Task: estimate the PBEsol on rescaled r2SCAN geometries result for cleavage through a sheet of S on Cu sites in the (111) plane of Cu [Fm-3m] (4.52 S per nm² or 1 per 4 primitive cells of the plane, neutral cell, cut between atomic planes 2.06 Å apart) (remark: the same calculation in r2SCAN missed its lab check).
Answer: change in the relaxed work of separation per S atom (its segregation energy from the crystal to the new surface, negative if it embrittles) -1.33 eV and relative change in the relaxed work of separation (from the pure crystal's) -29.4 %